DFT results

compound, space group, functional, density [g/cm³], energy above competing phases [meV/atom], cohesive energy [eV/atom]
CuNaK2H6, "I4/mmm, No. 139", r2SCAN, 2.00, 96, 2.17